{"compound": "CdBiO₃", "space_group": "No. 146", "method": "r2SCAN", "computed band gap [eV]": 1.2}
{"compound": "MoVCrO₇", "space_group": "No. 2", "method": "r2SCAN+U", "free path beyond which half of the heat is carried at 300 K by the Boltzmann equation in r2SCAN+U [nm]": 5.8, "share of the heat-carrying phonons' scattering that is by four-phonon collisions at 300 K by the Boltzmann equation in r2SCAN+U [%]": 28.5, "rise in the lattice thermal conductivity in r2SCAN+U at 300 K with one isotope of each element [%]": 0.34}
{"compound": "AlIn₃O₆", "space_group": "No. 148", "method": "full matrix elements in PBEsol, on HSE06's bands", "hole mobility from full matrix elements [cm²/(V s)]": 2.8}
{"compound": "NbLaSi", "space_group": "No. 129", "method": "r2SCAN+rVV10", "magnetic moment [μB per atom]": 0.0}
{"compound": "ilmenite zinc metastannate", "method": "r2SCAN's bands fitted to HSE06's (with spin-orbit coupling)", "band gap of the bands used, in HSE06 with spin-orbit coupling [eV]": 3.36}
{"compound": "SrEr2O4", "space_group": "Pnma", "method": "HSE06", "remark": "4f levels left out", "computed least direct gap [eV]": 5.33}
{"compound": "V₄BaO₉", "space_group": "No. 85", "method": "r2SCANh", "computed least direct gap [eV]": 3.21, "density [g/cm³]": 3.93, "energy above competing phases [meV/atom]": 18}
{"compound": "stannite copper zinc germanium sulfide", "space_group": "No. 121", "method": "an optimally tuned hybrid (PBE-based, with a spin-orbit correction)", "computed excess of the least direct gap over the band gap, by the optimally tuned hybrid [eV]": 0.00}
{"compound": "Zr₄HfC₅", "space_group": "No. 166", "method": "r2SCAN", "phonon-limited resistivity at 300 K along the best direction in r2SCAN [μΩ cm]": 17.27, "ratio of the highest to the lowest resistivity by direction in r2SCAN": 1.01, "phonon-limited resistivity at 77 K by Ziman's formula in r2SCAN [μΩ cm]": 0.95, "rise of the phonon-limited resistivity with temperature at 300 K [% per K]": 0.505, "Drude lifetime of the electrons at 300 K in r2SCAN [fs]": 25.7, "plasma energy in r2SCAN [eV]": 3.31}
{"compound": "AlTaHfC", "space_group": "No. 186", "method": "isotropic Eliashberg theory in r2SCAN", "superconducting temperature by isotropic Eliashberg theory in r2SCAN [K]": 0.0}
{"compound": "orthorhombic strontium stannate", "space_group": "No. 62", "method": "a fit to the RPA's screening (on r2SCAN's bands)", "inverse range of the screening [Å⁻¹]": 1.43}
{"compound": "HfNF", "space_group": "No. 14", "method": "HSE06", "lattice thermal conductivity along a at 300 K by the Boltzmann equation in HSE06 [W/(m K)]": 2.43, "lattice thermal conductivity along b at 300 K by the Boltzmann equation in HSE06 [W/(m K)]": 5.08, "lattice thermal conductivity along c at 300 K by the Boltzmann equation in HSE06 [W/(m K)]": 6.27, "free path beyond which half of the heat is carried at 300 K by the Boltzmann equation in HSE06 [nm]": 3.5, "mean lattice thermal conductivity with one isotope of each element at 300 K by the Boltzmann equation in HSE06 [W/(m K)]": 4.63, "share of the heat-carrying phonons' scattering that is by four-phonon collisions at 300 K by the Boltzmann equation in HSE06 [%]": 12.6}
{"compound": "FeMnZr", "space_group": "No. 38", "system": "j: 1.1, double counting: fixed, bands: r2scan, kelvin: 600, wavelength: 5000", "method": "r2SCAN+DMFT at 600 K with J = 1.1 eV and a fixed double counting", "paramagnet's gap in DMFT's optics [eV]": 0.0, "reflectance at 5000 nm by DMFT [%]": 82, "absorption coefficient at 5000 nm by DMFT [per μm]": 25.3, "weight of the conductivity under 0.5 eV by DMFT, as a share of the bands' [%]": 84, "solar absorptance of a metal's flat surface by DMFT [%]": 35, "daylight transmittance of a metal's 10 nm film by DMFT [%]": 17}
{"compound": "monoclinic niobium ditelluride", "space_group": "No. 12", "method": "r2SCAN, for the best-conducting or the mean polarisation", "remark": "above a zero of ε1 at 1.42 eV that is too damped to count", "energy of the lowest plasmon for the best-conducting or the mean polarisation [eV]": 19.51}
{"compound": "B19 CdAu", "method": "r2SCAN", "magnetic moment [μB per atom]": 0.0}
{"compound": "Ti₂MnZnO₆", "space_group": "No. 146", "method": "r2SCAN+U, with HSE06's ε∞", "static dielectric constant": 23}
{"compound": "Ta2Be3Zn", "space_group": "R-3m", "method": "r2SCAN+rVV10", "shear modulus [GPa]": 134, "Young's modulus [GPa]": 320}
{"compound": "PbLa2Te4", "space_group": "I-42d", "method": "r2SCAN+rVV10", "shear modulus [GPa]": 23, "Young's modulus [GPa]": 60}
{"compound": "GaMn₃V₂ (010) surface", "space_group": "No. 65", "method": "r2SCAN", "surface energy [J/m²]": 1.8}
{"compound": "AlGd₃O", "space_group": "No. 221", "method": "r2SCAN, with a whole hole", "cross-section at the first peak of the O K edge with a whole hole [Mb]": 0.758}
{"compound": "GaIn₂Cu₃S₆", "space_group": "No. 5", "method": "Boltzmann equation in r2SCAN", "ratio of the lattice thermal conductivity in r2SCAN at 300 K in the best direction to that in the worst": 1.07, "lattice thermal conductivity in r2SCAN at 300 K in the worst direction [W/(m K)]": 6.65, "mean width of the phonons, as a share of their frequency, in r2SCAN at 300 K [%]": 2.5, "mean lattice thermal conductivity at 300 K by the Boltzmann equation in r2SCAN [W/(m K)]": 6.85}
{"compound": "AlMoSi (112̄2) surface", "space_group": "No. 153", "method": "r2SCAN", "surface energy [J/m²]": 2.3}
{"compound": "CdMgTe₂", "space_group": "No. 115", "method": "a fit to the RPA's screening (on r2SCAN's bands)", "inverse range of the screening [Å⁻¹]": 1.11}
{"compound": "M'-type thulium tantalate", "method": "r2SCAN+rVV10", "volume [Å³ per atom]": 12}